DFT results

HSE06 ΔSCF on r²SCAN geometries predicts that an O atom (of a hydroxyl; neighbours Ga at 2.04 Å (which has 6 O), In at 2.32 Å (5 O), In at 2.39 Å (6 O); H at 0.971 Å; 0.97 Å from the defect) at interstitial H (charge +1; as a hydroxyl; nearest metals Ga at 2.4 Å, In at 2.6 Å, Ga at 2.9 Å, In at 2.9 Å and In at 3.1 Å) in In-Ga-O in the amorphous phase (In:Ga at. ratio 2:1) (remark: a learned potential made the glass; without the cell's charged background, about 0.2 eV higher per unit of positive charge) has an O 1s core-level shift (CLS) from the mean O binding energy in the pristine film of 1.82 eV.

HSE06 ΔSCF on r²SCAN+rVV10 geometries predicts that an O atom (bonded to H and C, and to La of the surface; donating an H bond to O) of intact adsorbed MeOH on hydroxylated hexagonal La2O3(0001), with 10.0 OH per nm² (coverage 0.83 per nm²) (remark: not checked against measurements; one of several forms of this termination; the surface is metastable, as it has a lower form; a bond of the surface opens; a little less sure, as it converged slowly) has an O 1s core-electron binding energy shift (ΔCEBE) relative to O bonded to H and C in an isolated methanol molecule of -2.71 eV.

PBEsol ΔSCF on r²SCAN+rVV10 geometries predicts that an O atom (bonded to H and O, and to Ga of the surface) of intact adsorbed H2O2 on bare, unpassivated (110) In₀.₅Ga₀.₅As (adsorbed at an areal density of 0.69/nm²) (remark: not checked against measurements; the alloy is an ordered stand-in; at best metastable, as a reacted form is lower; less sure, as electrons probably drifted into a level that the hole pulls down) has an O 1s binding energy shift relative to the O atom bonded to H and O in gas-phase H₂O₂ of -2.48 eV.

PBEsol ΔSCF on r²SCAN geometries gives a pair made of a substitutional C impurity at the O site and a substitutional Sc impurity at the Hf site in ordered Hf₀.₅Zr₀.₅O₂ (space group No. 7) (polar orthorhombic phase, Hf and Zr in alternate (001) planes, charge -1, on the O site with 2 Hf at 2.04 to 2.13 Å and 1 Zr at 2.17 Å, atom: O with 1 C at 1.53 Å, 1 Sc at 2.07 Å, 1 Zr at 2.11 Å and 1 Hf at 2.77 Å, 1.5 Å from the defect) (remark: such values missed their lab check) an O 1s BE shift referenced to the same crystallographic site in the pristine host of 0.97 eV and an O 1s core-level shift with respect to the site-averaged pristine bulk value of 0.74 eV.

HSE06 ΔSCF on r²SCAN geometries predicts that the O atom (of those within 4 Å) whose 1s level changes most at an O vacancy (charge 0) in amorphous Ga-Zn oxide (Ga:Zn = 1:1) (remark: not checked against measurements; a learned potential made the glass; some sites include a lasting rearrangement of the glass) has an O 1s XPS binding-energy shift from the element's mean in the defect-free film (32-site average) of -0.10 eV, an O 1s binding energy minus its mean over O atoms in the defect-free film, lowest of 32 sites of -1.17 eV, an O 1s core-level binding energy shift relative to the O average in the defect-free film (maximum over 32 sites) of 0.76 eV, a site-to-site variation (1σ) in the O 1s core-level shift across 32 sites of 0.47 eV, an O 1s core-level binding energy shift relative to the O average in the defect-free film, averaged over the 10 sites bonded to 2 Ga and 1 Zn of 0.00 eV and an O 1s core-level binding energy shift relative to the O average in the defect-free film, averaged over the 6 sites bonded to 2 Ga and 2 Zn of 0.22 eV.

HSE06 ΔSCF on r²SCAN+rVV10 geometries predicts that an O atom (in C8H18HfO2; bonded to C and Hf, and to Hf of the surface) of the adsorbed product of the step O-H* + O-Hf(OtBu)3* → (O)2Hf(OtBu)2* + tBuOH (earlier: Hf(OtBu)4 binds at O-H and loses OtBu as tBuOH) on OH-terminated m-HfO₂(1̄11) (terminal OH: 2.3 nm⁻², bridging OH: 2.3 nm⁻²) (adsorbed at an areal density of 0.76/nm²) (remark: not checked against measurements; the product may have lower forms) has a core-level O 1s binding-energy shift (relative to O bonded to C and Hf in gaseous Hf(OtBu)4) of -0.23 eV.

PBEsol ΔSCF on HSE06 geometries gives an O atom (bonded to 2 Si at 1.62 to 1.64 Å with an angle of 132°; 3.1 Å from the defect's centre; 2.9 Å into the amorphous SiO2 from the interface) at an O vacancy (charge 0; 0.2 Å into the Si0.5Ge0.5 from the interface) in a stack of SiO2 on Si0.5Ge0.5(001) strained to Si (remark: atoms' shifts narrowly missed their lab check; one small model of the interface; the alloy is an ordered stand-in) an O 1s core-level shift relative to the same atom in the defect-free structure of 0.02 eV, an initial-state component of the O 1s CLS vs. the same atom in the defect-free cell of 0.10 eV and an O 1s ΔBE, final-state part (with defect minus without, same atom) of -0.08 eV.

r²SCAN ΔSCF on HSE06 geometries predicts that an O atom (bonded to 3 Hf at 1.98 to 2.16 Å; 1.6 Å from the defect's centre; 0.9 Å into the amorphous HfO2 from the SiO2/HfO2 interface nearest the channel's upper face) at an O vacancy (charge 0; 1.6 Å into the amorphous HfO2 from the SiO2/HfO2 interface nearest the channel's upper face) in a stack of HfO2/SiO2 on Si(001) (remark: atoms' shifts narrowly missed their lab check; one small model of the interface; atoms move off their sites; the defect has rebonded away from its first site; includes this model's interface dipole) has a ΔEB(O 1s) relative to the average inside the defect-free amorphous SiO₂ on the upper channel surface of -1.55 eV.

PBEsol ΔSCF on HSE06 geometries predicts that an O atom (bonded to 1 Al at 1.80 Å, 1 Ga at 1.87 Å and 1 In at 2.20 Å; 0.2 Å into the amorphous Al2O3 from the interface) in a stack of a-Al₂O₃/a-In₃GaZn₂O₈ stack (remark: atoms' shifts narrowly missed their lab check; one small model of the interface) has a ΔEB(O 1s) referenced to the average line position inside the a-Al₂O₃ layer of -0.19 eV, an initial-state O 1s CLS (vs. a-Al₂O₃ interior average) of 0.62 eV and a core-hole screening contribution to the O 1s shift with respect to the average line in the interior of the amorphous Al₂O₃ of -0.81 eV.

HSE06 ΔSCF predicts that an O atom (bonded to 1 H at 0.98 Å and 1 Ge at 1.76 Å with an angle of 113°; bonded to the added H; 4.6 Å into the amorphous GeO2 from the interface) at interstitial H (charge 0; spin moment 1 μB; 3.7 Å into the amorphous GeO2 from the interface) in a stack of GeO2 on Ge(001) (remark: atoms' shifts narrowly missed their lab check; one small model of the interface; the mean of any spin-split line; the H stays a proton, with its electrons on the stack's own atoms) has an O 1s core-level shift relative to the same atom in the defect-free structure of 0.60 eV.

LAK ΔSCF on r²SCAN geometries predicts that an O atom (bonded to 4 Hf at 2.10 to 2.33 Å; 2.4 Å from the defect's centre; 4.1 Å into the monoclinic HfO2(010) from the electrode's outer plane) at H on O's site (1.8 Å into the monoclinic HfO2(010) from the electrode's outer plane) in a stack of Mo(110)/monoclinic HfO₂(010)/Mo(110) stack (remark: atoms' shifts narrowly missed their lab check; one small model of the interface; atoms move off their sites) has an O 1s core-level shift relative to the same atom in the defect-free structure of -0.13 eV.

HSE06 ΔSCF on r²SCAN+rVV10 geometries predicts that an O atom (bonded to C, and to Zr of the surface) of intact adsorbed EtCOOH on hydroxylated (1̄11) face of monoclinic-phase ZrO₂ bearing 4.5 bridging OH groups per square nanometer (adsorbed at an areal density of 0.75/nm²) (remark: not checked against measurements; at best metastable, as a reacted form is lower; a bond of the surface opens) has a core-level O 1s binding-energy shift relative to O bonded to C in gaseous EtCOOH of -1.31 eV.

r²SCAN ΔSCF on HSE06 geometries gives an O atom (bonded to 1 H at 1.01 Å and 3 In at 2.18 to 2.28 Å; bonded to the added H; 3.8 Å into the amorphous In2O3 from the interface) at an In vacancy with added 3 H (charge 0; 3.4 Å into the amorphous In2O3 from the interface) in a stack of a-HfO₂/a-In₂O₃ stack (remark: atoms' shifts narrowly missed their lab check; one small model of the interface; includes a wider rearrangement of the stack) an O 1s binding energy shift relative to the average inside the defect-free amorphous In₂O₃ of 1.04 eV.

r²SCAN ΔSCF on HSE06 geometries gives an O atom (bonded to 1 H at 0.98 Å, 1 Zr at 2.25 Å and 2 Hf at 2.27 Å; bonded to the added H; 4.4 Å into the amorphous Hf0.5Zr0.5O2 from the SiO2/Hf0.5Zr0.5O2 interface nearest the channel's upper face) at interstitial H (charge +1; 4.9 Å into the amorphous Hf0.5Zr0.5O2 from the SiO2/Hf0.5Zr0.5O2 interface nearest the channel's upper face) in a stack of Hf₀.₅Zr₀.₅O₂ on Si(001) with an interfacial SiO₂ layer (remark: atoms' shifts narrowly missed their lab check; one small model of the interface; a final state kept from drawing electrons into an empty level; without the defect, a final state kept from drawing electrons into an empty level) an O 1s core-level shift relative to the same atom in the defect-free structure of 2.20 eV.

PBEsol ΔSCF on r²SCAN geometries predicts that an oxygen divacancy in cubic yttrium(III) oxide (space group No. 206) (charge 0, atom: O with 4 Y at 2.27 to 2.30 Å, 2.9 Å from the defect) (remark: such values missed their lab check) has an O 1s binding energy shift with respect to the pristine bulk of 0.00 eV.

r²SCAN ΔSCF on HSE06 geometries predicts that an O atom (bonded to 2 Si at 1.63 to 1.64 Å with an angle of 130°; 0.2 Å from the defect's centre; 3.2 Å into the amorphous Si4O5N2 from the interface) at an N vacancy (charge 0; spin moment 1 μB; 3.0 Å into the amorphous Si4O5N2 from the interface) in a stack of Si(001) with an overlayer of Si₄O₅N₂ (remark: atoms' shifts narrowly missed their lab check; one small model of the interface; the mean of any spin-split line; atoms move off their sites) has an O 1s binding energy shift relative to the average inside the defect-free amorphous Si₄O₅N₂ of -0.62 eV.

PBEsol ΔSCF on HSE06 geometries gives an O atom (bonded to 2 Al at 1.77 to 1.79 Å and 1 In at 2.09 Å; bonded to the added In; 0.1 Å into the amorphous Al2O3 from the interface) at In on Al's site (charge 0; 0.9 Å into the amorphous Al2O3 from the interface) in a stack of amorphous Al2O3 on amorphous InGaZn4O7 (remark: atoms' shifts narrowly missed their lab check; one small model of the interface) an O 1s core-level shift relative to the same atom in the defect-free structure of -0.42 eV, an initial-state component of the O 1s CLS vs. the same atom in the defect-free cell of -0.13 eV and an O 1s ΔBE, final-state part (with defect minus without, same atom) of -0.29 eV.

PBEsol ΔSCF on r²SCAN+rVV10 geometries predicts that an O atom (in HO2; bonded to O, and to Zn of the surface; accepting an H bond from O) of reacted H2O2 (split into HO2 (on Zn) and H (on O)) on (0001) face of wurtzite-structure ZnO after hydroxylation, carrying 5.6 OH bridges per nm² (adsorbed at an areal density of 0.92/nm²) (remark: not checked against measurements; the slab has an unscreened polarization field; other products may be lower; less sure, as electrons probably drifted into a level that the hole pulls down) has an O 1s binding energy shift relative to the O atom bonded to H and O in gas-phase H₂O₂ of -6.14 eV.

r²SCAN ΔSCF on r²SCAN+rVV10 geometries gives an O atom (in H5O3Si2; bonded to 2 O) of the adsorbed product of the step O-SiH2(SiH3)* + O3 → O-SiH(SiH3)(OOOH)* (earlier: Si3H8 binds at O-H and loses SiH3 as SiH4) on α-cristobalite SiO₂(101) slab with single (Q3) silanols at a coverage of 4.9 nm⁻² (adsorbed at an areal density of 0.61/nm²) (remark: not checked against measurements; the product may have lower forms; less sure, as electrons probably drifted into a level that the hole pulls down) a ΔBE(O 1s) relative to the O atom bonded to 2 O atoms in O₃(g) of -6.86 eV and a final-state part of the O 1s core-level shift relative to O bonded to 2 O in gas-phase O₃ of -2.37 eV.

PBEsol ΔSCF on r²SCAN geometries predicts that a pair made of a substitutional Zr impurity at the Ga site and the Ga vacancy in beta-gallia (charge -2, on the Ga site with 4 O at 1.84 to 1.87 Å, atom: O with 3 Ga at 1.89 to 1.94 Å, 2.0 Å from the defect) (remark: such values missed their lab check) has an O 1s BE shift referenced to the same crystallographic site in the pristine host of -1.81 eV and an O 1s core-level shift with respect to the site-averaged pristine bulk value of -1.70 eV.

r²SCAN ΔSCF predicts that an O atom (neighbours In at 2.11 Å (which has 5 O), In at 2.18 Å (5 O), In at 2.27 Å (6 O), In at 2.27 Å (6 O); 2.71 Å from the defect) at an O vacancy (charge 0; the missing O was bonded to 4 In; nearest metals In at 2.0 Å, In at 2.1 Å, In at 2.3 Å, In at 2.8 Å and In at 3.4 Å) in In₂O₃ in the amorphous state (remark: not checked against measurements; a learned potential made the glass; the structure isn't a minimum in HSE06; it may ionize in a larger cell) has an O 1s core-level shift (CLS) from the mean O binding energy in the pristine film of 0.30 eV.

PBEsol ΔSCF on r²SCAN+rVV10 geometries gives an O atom (in O2; bonded to O; accepting an H bond from N) of reacted O3 (split into H2NO (with NH2 from the slab, with no bond to the surface) and O2 (on Si)) on β-Si3N4(10-10) with 4.5 NH2 and 4.5 NH per nm² (coverage 0.76 per nm²) (remark: not checked against measurements; other products may be lower; less sure, as electrons probably drifted into a level that the hole pulls down) a ΔBE(O 1s) relative to the O atom bonded to 2 O atoms in O₃(g) of -10.78 eV.

PBEsol ΔSCF on HSE06 geometries gives an O atom (bonded to 3 Hf at 2.02 to 2.07 Å; 2.3 Å from the defect's centre; 6.0 Å into the monoclinic HfO2 from the interface) at interstitial H (charge -1; 4.5 Å into the monoclinic HfO2 from the interface) in a stack of layer of (001)-oriented m-HfO₂ with an amorphous SiO₂ underlayer (remark: atoms' shifts narrowly missed their lab check; one small model of the interface) an O 1s CLS vs. the average BE in the defect-free m-HfO₂ interior of -0.38 eV, an initial-state component of the O 1s CLS vs. the mean line in the interior of pristine m-HfO₂ of -0.41 eV and a final-state component of the O 1s CLS vs. the mean line in the interior of pristine m-HfO₂ of 0.03 eV.

PBEsol ΔSCF on HSE06 geometries gives an O atom (bonded to 2 Si at 1.68 Å with an angle of 158°; 1.2 Å from the defect's centre; 0.5 Å into the Si0.75Ge0.25 from the Si0.75Ge0.25/SiO2 interface at the channel's upper face) at a Si vacancy (charge 0; 1.7 Å into the Si0.75Ge0.25 from the Si0.75Ge0.25/SiO2 interface at the channel's upper face) in a stack of HfO₂/SiO₂ dielectric stack on the (001) surface of Si₀.₇₅Ge₀.₂₅ constrained in plane to the Si lattice constant (remark: atoms' shifts narrowly missed their lab check; one small model of the interface; the alloy is an ordered stand-in; atoms move off their sites; a final state kept from drawing electrons into an empty level; includes this model's interface dipole) a ΔEB(O 1s) relative to the average inside the defect-free amorphous SiO₂ on the upper channel surface of -1.02 eV, an initial-state part of the O 1s shift relative to the mean line inside the amorphous SiO₂ on the channel's upper face without the defect of 0.21 eV and a relaxation (final-state) component of the O 1s BE shift with respect to the mean line in the undefected amorphous SiO₂ on the channel's upper face of -1.23 eV.